Computed values

* Pt3Se4 in R-3m: DFT (r2SCAN) bulk modulus 51 GPa
* HfZrFe4 in F-43m, (110) surface: DFT (r2SCAN) surface energy 2.6 J/m2
* hexagonal Hg1 Pm4 S2 in P63/mmc: r2SCAN+rVV10 formation energy -1.4 eV/atom
* Ni3RhSi4 in Pm: DFT (r2SCAN) root-mean-square Fermi velocity 5.92 10⁵ m/s, plasma frequency along a 4.74 eV, plasma frequency along b 4.72 eV, plasma frequency along c 2.98 eV
* triclinic Bi5 Li3 O24 P6 in P1: r2SCAN+rVV10 shear modulus 40 GPa, Young's modulus 98 GPa
* rhombohedral O12 Os1 Sc6 (0001) in R-3: DFT (r2SCAN) surface energy 0.9 J/m2
* tetragonal In2 S8 Zn5 in I-4m2: r2SCAN's bands fitted to HSE06's (with spin-orbit coupling) band gap of the bands used, in HSE06 with spin-orbit coupling 2.62 eV
* orthorhombic S1 Zn1 Zr3 in Cmcm: DFT (r2SCAN) bulk modulus 121 GPa
* antiperovskite La3AlN in Pm-3m, (210) surface: DFT (r2SCAN) surface energy 1.0 J/m2
* HfH2S in R3m: strained cells' stresses (r2SCAN+rVV10) longitudinal modulus, as AMSET was given it 250 GPa
* Hf2ZrO in Cmmm: phonons alone in r2SCAN, at 300 K mean free path of electrons at 300 K 7.3 nm
* cubic Mo1 Ru1 V2 in Fm-3m: DFT (r2SCAN) formation energy -0.3 eV/atom